DFT results

amorphous oxide with a metal composition of In:Ga:Zn = 2:1:1, O atom (bonded to 2 Ga and 1 Zn at 1.79 to 2.00 Å), no defects, quench #7
functional: r2SCAN with semicore states
remark: such values missed their lab check; a learned potential made the glass
¹⁷O quadrupole coupling constant (C_Q): 3.71 MHz

amorphous In-Ga oxide (In:Ga = 3:1), O atom (bonded to 2 In and 2 Ga at 1.88 to 2.19 Å), defect-free, quenched sample 4
functional: LAK on r2SCAN geometries
remark: such values missed their lab check; a learned potential made the glass
¹⁷O quadrupole coupling constant (C_Q): -2.61 MHz

a-SiO2 slab with 4.1 surface OH per nm², reaction O-H* + Ru(tmm)(CO)3 → O-Ru(CO)3(tmm·H)* (Ru(tmm)(CO)3 = tricarbonyl(trimethylenemethane)ruthenium) at a full inhibitor layer of 1,3-dimethylimidazol-2-ylidene (bound by IMe + H* → C5H9N2*; 0.7 per nm²), 10 Pa gas pressure, 1.45 nm² cell
functional: transition-state theory on rev-vdW-DF2//r2SCAN+rVV10
remark: not checked against measurements; one patch of a glass that a learned potential made; the product can fall back, so it assumes a further step that takes 1 s; the slab has a lower form; with estimated vibrations
log10 of the site-normalized net reaction rate in s⁻¹ at 150 °C, with competing channels neglected: -11.6
log10 of the site-normalized net reaction rate in s⁻¹ at 250 °C, with competing channels neglected: -12.1
log10 of the site-normalized net reaction rate in s⁻¹ at 350 °C, with competing channels neglected: -12.5

short-circuited Mo(110)/Hf0.5Zr0.5O2(001)/Mo(110) capacitor with a polar Pca2_1 film, 8 cation planes thick, ordered alloy, bcc Mo strained to fit the film, abrupt single-domain model, polarization counted from cubic fluorite, polarized from bottom to top, with one O moved from the film's outermost layer into the electrode at the bottom interface, one per 79 Å², neutral cell, planes counted from the interface that the polarization points away from
functional: r2SCAN+rVV10
remark: not checked against measurements; the moved atom left the layer that it was put in
polar cation–anion offset (out of plane, cation plane no. 2): 0.27 angstrom
polar cation–anion offset (out of plane, cation plane no. 3): 0.28 angstrom
polar cation–anion offset (out of plane, cation plane no. 4): 0.29 angstrom
polar cation–anion offset (out of plane, cation plane no. 5): 0.29 angstrom
polar cation–anion offset (out of plane, cation plane no. 6): 0.29 angstrom
polar cation–anion offset (out of plane, cation plane no. 7): 0.29 angstrom

cubic Y2O3 [Ia-3], Ru_{i}
functional: r2SCAN
Ru–O nearest-neighbour bond length for charge -2: 2.02 angstrom

a single Ru adatom on Nb(110)
functional: RPBE
remark: the same calculation in r2SCAN+rVV10 missed its lab check on barriers
surface migration energy by the hopping mechanism, easiest direction: 0.476 eV

W-site Co in free-standing 2H-WS2 single layer
functional: HSE06
remark: such values missed their lab check
(+/0) thermodynamic transition level above the valence band edge: 0.37 eV
(+/0) thermodynamic transition level below the conduction band edge: 1.99 eV
(+1/0) charge transition level relative to the vacuum level: -5.74 eV
(0/-) thermodynamic transition level above the valence band edge: 1.40 eV
(0/-) thermodynamic transition level below the conduction band edge: 0.96 eV
(0/-1) charge transition level relative to the vacuum level: -4.71 eV

gas-phase reaction ZnEt2(NCMe) → ZnEt2 + MeCN, NCMe: acetonitrile
functional: r2SCAN-D4//PBE0-D3(BJ)
remark: not checked against measurements; a ligand is only loosely held
ΔH_diss(298 K) of the bond: 18.4 kJ/mol

SiGe (F-43m) with In on 3.12% of the Si sites (7.3×10²⁰ cm⁻³), ordered alloy, periodic array of neutral dopants, at the undoped r2SCAN lattice, no spin-orbit coupling
functional: r2SCAN
remark: not checked against measurements
valence band maximum relative to the Fermi level in the undoped crystal with the same hole density and a uniform neutralising background: 0.295 eV

interstitial Cl in a-InGaZnO4 cooled at a rate of 3 K ps⁻¹, at a site where it rests at charge -1 as a chloride ion, with Cl bonded to Ga at 2.47 Å, In at 2.55 Å, Zn at 2.75 Å, Fermi level at the conduction band minimum, against ½Cl2
functional: HSE06
remark: a learned potential made the glass; not checked against measurements; one site in one model; includes a lasting rearrangement of the glass
energy required to form the defect in charge state -1: -0.65 eV

bare Si(100) slab with p(2×2) dimer buckling, Si atom (in H2ISi; bonded to 2 H and I, and to Si of the surface) of reacted SiH2I2 (split into H2ISi (on Si) and I (on Si)), θ = 0.85 nm⁻²
functional: HSE06 ΔSCF on r2SCAN+rVV10 geometries
remark: its lab check passed, but had no case like this; other products may be lower; less sure, as electrons probably drifted into a level that the hole pulls down
EB(Si 2p3/2) (adsorbate-free surface E_vac = 0, calibrated to one experimental line): 106.15 eV
Si 2p3/2 chemical shift referenced to the substrate's own Si 2p3/2 line: 1.85 eV

cubic Y3Ni6Al2 [Im-3m], r2SCAN-relaxed structure
functional: r2SCAN + spin-orbit coupling
Sharvin conductance per unit area through the (001) plane: 0.273 ×10¹⁵ S/m²
Sharvin conductance per unit area through the (110) plane: 0.277 ×10¹⁵ S/m²
Sharvin conductance per unit area through the (111) plane: 0.279 ×10¹⁵ S/m²